Simulation summary

When AlGaAs2 (110) [P4/mmm, no. 123] (5.4 Å slab) is calculated with PET-OMat-S (machine-learned potential), the specific surface energy is 0.22 J m-2.

When the (100) surface of Na2BiSbO4 [C2] (14.7 Å film) is calculated with PBE+D3 (remark: doubtful: it includes the strain energy of another functional's geometry), the specific surface energy is 0.66 J m-2.

When Li2AlGa2As (11-20) [P3m1, no. 156] (8.5 Å slab) is calculated with SevenNet-l3i5 (machine-learned potential), the specific surface energy is 0.49 J m-2.

We ran DFT-LDA on MgZn2Te3 (100) [Imm2, no. 44] (4.4 Å slab) (remark: doubtful: it includes the strain energy of another functional's geometry) and found that its specific surface energy is 0.35 J m-2.

We ran CHGNet 0.3.0 (machine-learned potential) on face-centered cubic Ag (110) (7.1 Å slab) and found that its specific surface energy is 0.63 J m-2. As measured, Ag (Fm-3m) has a mean surface energy of 1.13 J/m² (solid-vapor interface).

We ran GGA-PBEsol on marcasite-type RuAs2 (100) [Pnnm, no. 58] (8.1 Å slab) and found that its specific surface energy is 2.29 J m-2.

When CsLuS2 (11-20) [R-3m, no. 166] (5.9 Å slab) is calculated with PET-OMAD-S (machine-learned potential), the specific surface energy is 0.58 J m-2.

We ran rigid-ion Morse (force field) on the (110) surface of rock-salt SrO [Fm-3m] (9.0 Å film) and found that its specific surface energy is 1.09 J m-2.

We ran GGA-PBEsol on WP (11-20) [P-6m2, no. 187] (9.6 Å slab) and found that its specific surface energy is 2.65 J m-2.

We ran MACE-MPA-0 (machine-learned potential) on TaW (100) [Cmmm, no. 65] (8.0 Å slab) and found that its specific surface energy is 3.25 J m-2.

When VW3 (010) [Cmmm, no. 65] (6.7 Å slab) is calculated with DFT-LDA (remark: doubtful: it includes the strain energy of another functional's geometry), the specific surface energy is 3.85 J m-2.

We ran r²SCAN on PdNi3Si4 (010) [P2_1/m, no. 11] (6.8 Å slab) (remark: doubtful: it includes the strain energy of another functional's geometry) and found that its specific surface energy is 1.77 J m-2.